K migration by the vacancy mechanism in RuTi [Pm-3m] (on Ru's site, paired with a vacancy of Ru) was studied in optB86b-vdW on r2SCAN geometries (remark: not checked against measurements), where its solute-vacancy binding energy (positive if they attract) equals 0.53 eV.
Au diffusion by exchange with a vacancy in W₂C [P-31m] (substitutional on the W site, paired with V_W) was studied in PBEsol on r2SCAN geometries (remark: not checked against measurements), where its solute-vacancy binding energy (positive if they attract) equals 0.55 eV.
Within optB86b-vdW on r2SCAN geometries, Fe diffusion by exchange with a vacancy in VN [P-6m2] (substitutional on the N site, paired with V_N) (remark: not checked against measurements) is found to have a solute-vacancy binding energy (positive if they attract) of 1.48 eV.
Hf diffusion by exchange with a vacancy in V₂AlC [P6₃/mmc] (substitutional on the Al site, paired with V_Al) was studied in r²SCAN (remark: not checked against measurements), where its solute-vacancy binding energy (positive if they attract) equals 0.03 eV.
Within r²SCAN, Mo migration by the vacancy mechanism in Ru2Al3 [I4/mmm] (on Al's site, paired with a vacancy of Al) (remark: not checked against measurements) is found to have a solute-vacancy binding energy (positive if they attract) of 0.23 eV.
Within r²SCAN, Rh diffusion by exchange with a vacancy in TaN [P-6m2] (substitutional on the Ta site, paired with V_Ta) (remark: not checked against measurements) is found to have a solute-vacancy binding energy (positive if they attract) of 0.87 eV.
Within PBEsol on r2SCAN geometries, Ir diffusion by exchange with a vacancy in WC [P-6m2] (substitutional on the C site, paired with V_C) (remark: not checked against measurements; the host rearranges differently round the pair and the lone vacancy) is found to have a solute-vacancy binding energy (positive if they attract) of 1.43 eV.
Y diffusion by exchange with a vacancy in TiB₂ [P6/mmm] (substitutional on the Ti site, paired with V_Ti) was studied in PBEsol on r2SCAN geometries (remark: not checked against measurements; may not be converged with the cell's size), where its solute-vacancy binding energy (positive if they attract) equals -0.11 eV.
Within RPBE on r2SCAN geometries, Au migration by the vacancy mechanism in Nb4N3 [I4/mmm] (on Nb's site, paired with a vacancy of Nb) (remark: not checked against measurements) is found to have a solute-vacancy binding energy (positive if they attract) of 0.78 eV.
Within RPBE on r2SCAN geometries, La diffusion by exchange with a vacancy in HfN [Fm-3m] (substitutional on the Hf site, paired with V_Hf) (remark: not checked against measurements) is found to have a solute-vacancy binding energy (positive if they attract) of 0.03 eV.
Within PBEsol on r2SCAN geometries, Ir migration by the vacancy mechanism in MoP [P-6m2] (on P's site, paired with a vacancy of P) (remark: not checked against measurements; the host rearranges differently round the pair and the lone vacancy) is found to have a solute-vacancy binding energy (positive if they attract) of 0.51 eV.
Re diffusion by exchange with a vacancy in ZrC [Fm-3m] (substitutional on the Zr site, paired with V_Zr) was studied in optB86b-vdW on r2SCAN geometries (remark: not checked against measurements), where its solute-vacancy binding energy (positive if they attract) equals 1.26 eV.